Simulation summary

| formula | symmetry | system | method | B0 [GPa] |
|---|---|---|---|---|
| Ni8Cd | I4/mmm | - | DFT (r2SCAN) | 186 |
| CaAgAs | P-6m2 | - | DFT (PBEsol) | 60 |
| Mg6ZnGa2 | P-62m | - | DFT (PBEsol) | 48 |
| Mg4IrNiIn2 | P-6m2 | on the lattice of Mg4IrPtIn2 | hybrid DFT (HSE06) | 71 |
| Sc2CoNiO6 | P21/c | - | MACE-MPA-0 (machine-learned potential) | 164 |
| Nd3FeSn | Pm-3m | - | PET-OMat-S (machine-learned potential) | 44 |
| MoCr2AlC2 | P63/mmc | - | DFT (PBEsol) | 202 |
| NbPt6Zn | Cmmm | - | PET-OMat-S (machine-learned potential) | 217 |
| NbSiC2 | P3m1 | - | SevenNet-l3i5 (machine-learned potential) | 183 |
| InSbS2 | P4/mmm | - | MACE-MPA-0 (machine-learned potential) | 57 |
| Fe5Co4Ni | P4/mmm | - | MACE-MPA-0 (machine-learned potential) | 198 |
| InGa2AlSb4 | I-4 | - | DFT (PBEsol) | 50 |